DFT results

With optB88-vdW//r2SCAN+rVV10, we obtain for tris(tert-butoxy)(hydroxy)silane adsorbed on clean (110) surface of molybdenum (1.12 nm² of surface per supercell) (remark: not checked against measurements; crowded by its periodic images; the adsorbed molecule has a nearly broken bond) a molecular adsorption energy (negative if bound) of -1.70 eV.
With HSE06-D3(BJ)//r2SCAN+rVV10, we obtain for H2O adsorbed on a full inhibitor layer of butanethiol (bound by BuSH + OH* → C4H9S* + H2O; 2.7 per nm²) on amorphous TiO<sub>2</sub> with 4.1 OH/nm² (1.46 nm² of surface per supercell) (remark: r2SCAN+rVV10 missed its lab check on layers' densities and losses; one patch of a glass that a learned potential made) a molecular adsorption energy (negative if bound) of -0.73 eV.
With rev-vdW-DF2//r2SCAN+rVV10, we obtain for MoO2Cl2 adsorbed on a full inhibitor layer of butanethiol (bound by BuSH → C4H9S* + ½ H2; 5.4 per nm²), less one molecule per cell, on clean (111) surface of platinum (1.67 nm² of surface per supercell) (remark: not checked against measurements; it binds more strongly between the inhibitors; the adsorbed precursor is ionized, so this holds only at about one per cell) a molecular adsorption energy (negative if bound) of -0.95 eV.
With r2SCAN+rVV10, we obtain for tetrakis(dimethylamido)zirconium adsorbed on amorphous Al<sub>2</sub>O<sub>3</sub> with 7.2 OH/nm² (1.11 nm² of surface per supercell) (remark: not checked against measurements; crowded by its periodic images; includes a surface proton's move; one patch of a glass that a learned potential made; the slab has a lower form) a molecular adsorption energy (negative if bound) of -2.23 eV.
Calculations on MoCl5 adsorbed on a full inhibitor layer of methanethiol (bound by MeSH → CH3S* + ½ H2; 6.2 per nm²), less one molecule per cell, on clean TiN (100) facet (1.78 nm² of surface per supercell) with r2SCAN+rVV10 (remark: not checked against measurements; it binds more strongly between the inhibitors; its electronic state is in doubt; the adsorbed precursor is ionized, so this holds only at about one per cell) yield a molecular adsorption energy (negative if bound) of -1.52 eV.
Calculations on HfCl4 adsorbed on amorphous SiO<sub>2</sub> with 4.1 OH/nm² (1.45 nm² of surface per supercell) with HSE06-D3(BJ)//r2SCAN+rVV10 (remark: not checked against measurements; one patch of a glass that a learned potential made; the slab has a lower form) yield a molecular adsorption energy (negative if bound) of -1.36 eV.
With r2SCAN+rVV10, we obtain for tetrakis(dimethylamido)hafnium adsorbed on a full inhibitor layer of C6H6 (bound by C6H6 → C6H5* + ½ H2; 2.7 per nm²), less one molecule per cell, on clean (110) surface of tungsten (1.48 nm² of surface per supercell) (remark: not checked against measurements) a molecular adsorption energy (negative if bound) of -1.32 eV.
With rev-vdW-DF2//r2SCAN+rVV10, we obtain for benzoic acid adsorbed on amorphous HfO<sub>2</sub> with 6.7 OH/nm² (1.19 nm² of surface per supercell) (remark: not checked against measurements; one patch of a glass that a learned potential made) a molecular adsorption energy (negative if bound) of -1.48 eV.
With optB88-vdW//r2SCAN+rVV10, we obtain for iodoethane adsorbed on amorphous Si3N4 with 4.3 NH2 and 4.3 NH per nm² (1.16 nm² cell) (remark: not checked against measurements; one patch of a glass that a learned potential made; the slab has a lower form) a molecular adsorption energy (negative if bound) of -0.65 eV.
With RPBE//r2SCAN+rVV10, we obtain for tetrakis(ethylmethylamido)hafnium adsorbed on Ru(0001)-(2×2)-O (0.25 ML, hcp sites) (1.01 nm² of surface per supercell) (remark: not checked against measurements; crowded by its periodic images) a molecular adsorption energy (negative if bound) of 1.42 eV.
With r2SCAN+rVV10, we obtain for (dimethylamino)trimethylsilane adsorbed on bare Cu(100) (1.01 nm² cell) a molecular adsorption energy (negative if bound) of -1.08 eV.
Calculations on MoO2Cl2 adsorbed on clean (0001) surface of cobalt (0.84 nm² of surface per supercell) with rev-vdW-DF2//r2SCAN+rVV10 (remark: this method missed its lab check on desorption) yield a molecular adsorption energy (negative if bound) of -2.22 eV.
With rev-vdW-DF2//r2SCAN+rVV10, we obtain for RuO4 adsorbed on bare (001) face of TiSi<sub>2</sub> in the C54 structure (Strukturbericht notation) (1.57 nm² of surface per supercell) (remark: not checked against measurements; includes a rearrangement of the surface; the adsorbed molecule has a nearly broken bond; the slab has a lower form) a molecular adsorption energy (negative if bound) of -6.62 eV.